{"formula": "AgCuAs₂Se₂", "sg": "Pmn2₁", "xc": "PBE", "E_f [eV/atom]": -0.09}